DFT results

crystal; case; theory; remark; result
ML phosphorene contacted by Al(100); -; r2SCAN+rVV10 with HSE06 band edges; this method failed a lab check: a barrier's change between two contacts, against spectra; "electron barrier 0.468 eV; hole barrier 1.05 eV"
AlAs0.8125Sb0.1875/Al0.8125Ga0.1875As0.5Sb0.5 on InP(001); -; HSE06 + SOC; -; "electron barrier from the first layer into the second 0.338 eV; hole barrier from the first layer into the second -0.264 eV; theoretical first layer's gap 1.491 eV; theoretical second layer's gap 1.565 eV"
interstitial Cu atom at the Si₀.₅Ge₀.₅-on-Si(001) interface; 0.84×10¹⁴ per cm²; r²SCAN; "another sort of site lies lower; the alloy is an ordered stand-in"; "segregation energy (from the interior of Si) 0.00 eV; segregation energy (from the interior of Si0.5Ge0.5) -0.26 eV"
trigonal Ta₂C(0001)/tetragonal TaAs(101); -; r2SCAN+rVV10; -; "work of separation 4.29 J/m²; shortest distance across 2.45 Å; contact potential 0.40 eV"
cubic CoSi(100)/SiO₂(001) [P4₁2₁2]; -; r2SCAN+rVV10; -; shortest distance across 1.67 Å
Na(110) on LaScO3(010) (orthorhombic perovskite structure); -; r2SCAN+rVV10; -; spacing 1.19 Å
B in place of Si at the interface of NiSi(101) on Si(111); 1.95×10¹⁴ per cm²; HSE06; "an idealized interface; the same calculation in r2SCAN failed its lab check"; "segregation energy (from the interior of Si) -0.84 eV; segregation energy (from the interior of NiSi) -1.23 eV; partition energy (inside NiSi less inside Si) 0.39 eV"
2D heterostructure PtSSe/WSi₂N₄; -; r2SCAN+rVV10 with HSE06 band edges; -; electron barrier from the lower sheet into the upper -0.904 eV
cubic GaSb(110) deposited on tetragonal CuGaTe₂(110); -; r2SCAN+rVV10 with dielectric-dependent hybrid r2SCAN band edges; this method missed its lab check; conduction offset (film less substrate) -0.24 eV
Im-3m W(111) on R-3m Sb(0001); -; r2SCAN+rVV10; -; "work of separation 2.76 J/m²; shortest distance across 2.75 Å; contact potential 0.05 eV"
crystalline Rh3Hf on amorphous ZrO2 with 2 O/nm² between them; -; r²SCAN; "a learned potential made the glass; this method failed its lab check"; effective work function 4.334 eV
tetragonal MgGeP₂(101) deposited on tetragonal AgAlSe₂(101), fit 3; -; r2SCAN+rVV10; this method missed its lab check; "valence offset (film less substrate) 0.18 eV; conduction offset (film less substrate) 0.09 eV"
Sr3Si on amorphous Al2O3; -; r2SCAN with HSE06 band edges; "a learned potential made the glass; doubtful"; hole barrier 5.028 eV
crystalline NbVC₂/Al₂O₃ stack, interfacial oxygen 2 nm⁻²; -; r²SCAN; "a learned potential made the glass; this method failed its lab check"; effective work function 5.185 eV
cubic MgAg(110)/trigonal PtSe₂(0001); -; r2SCAN+rVV10; -; "work of separation 1.00 J/m²; shortest distance across 2.62 Å; contact potential -0.75 eV"
tetragonal Bi₂O₂Se(103)/cubic CsPbBr₃(110); -; r2SCAN+rVV10; -; "work of separation 0.40 J/m²; shortest distance across 2.44 Å; interface dipole -0.58 eV"
Si₀.₇Hf₀.₃O₁.₇₁N₀.₁₉ on top of GaN; -; dielectric-dependent PBE0; a learned potential made the glass; theoretical insulator gap 7.591 eV
YPd₃ in contact with GaN(0001); -; r²SCAN; -; interface energy 1.15 J/m²
F-43m BAs(110) on Fd-3m MgRh2O4(110); -; r2SCAN+rVV10 with HSE06 band edges; -; "valence offset (film less substrate) 0.67 eV; conduction offset (film less substrate) -0.69 eV"
Pm-3n Nb3Sn(110) on F-43m GaP(110); -; r2SCAN+rVV10 with HSE06 band edges; this method failed a lab check: a barrier's change between two metals on one substrate; "electron barrier 1.35 eV; hole barrier 0.86 eV"
Fd-3m Si(100) on I-42d ZnGeAs2(100), fit 2; -; r2SCAN+rVV10; this method missed its lab check; "valence offset (film less substrate) -0.50 eV; conduction offset (film less substrate) -0.35 eV"
Si/Si₀.₈₇₅Ge₀.₁₂₅ interface, pseudomorphic on Si₀.₇₅Ge₀.₂₅(110); -; HSE06 + SOC; -; "electron barrier from the first layer into the second 0.066 eV; hole barrier from the first layer into the second -0.068 eV; theoretical first layer's gap 1.052 eV; theoretical second layer's gap 1.051 eV"
ML ZrSe₃ contacted by Ru(0001); -; r2SCAN+rVV10; the sheet didn't stay whole; "unrelaxed work of separation 2.195 J/m²; spacing 2.25 Å; work function of the contact 5.111 eV; change of vacuum level on adding the sheet -0.221 eV"
cubic Na₃OCl(100)/tetragonal CaO₂(001); -; r2SCAN+rVV10; -; "work of separation 1.03 J/m²; shortest distance across 2.21 Å; interface dipole -1.07 eV"
ZrSi in contact with O-terminated diamond(110); -; r²SCAN; -; interface energy -2.47 J/m²
double-layer AlOCl; -; r2SCAN+rVV10; this method failed a lab check: normal stiffness; normal stiffness 47.6 GPa/nm
Pm-3m YMg(100) on Ia-3d Y3Al5O12(100); -; r2SCAN+rVV10; this method failed a lab check: work of separation; work of separation 2.02 J/m²
CoGa₃ in contact with InGaAs₂(110); -; r2SCAN with HSE06 band edges; this method failed its lab check; "electron barrier -0.10 eV; hole barrier 0.61 eV"
orthorhombic Cu₃AsS₄(110)/4H SiC(101̄0); -; r2SCAN+rVV10; -; "work of separation 2.04 J/m²; shortest distance across 1.87 Å; interface dipole 0.01 eV"
F-43m AlSb(110) on Fm-3m HfO2(110); -; r2SCAN+rVV10; -; "work of separation 1.32 J/m²; shortest distance across 1.76 Å; interface dipole 2.57 eV"
tetragonal ZnIn₂Te₄(100) deposited on tetragonal MgSiAs₂(101); -; r2SCAN+rVV10 with HSE06 band edges; -; "valence offset (film less substrate) 0.02 eV; conduction offset (film less substrate) -0.29 eV"
tetragonal Ba₂ZrS₄(110)/hexagonal MoSe₂(0001); -; r2SCAN+rVV10; -; "work of separation 0.23 J/m²; shortest distance across 3.13 Å; interface dipole -0.03 eV"